According to MACE-MPA-0 (machine-learned potential), CaP2Pd2Sr [Pmm2, No. 25] has an elastic-constant Debye temperature TD of 298.8 K.
At the GGA-PBEsol level, Sr2CaGa2Ge2 [Immm] shows an elastic-constant Debye temperature TD of 288.8 K.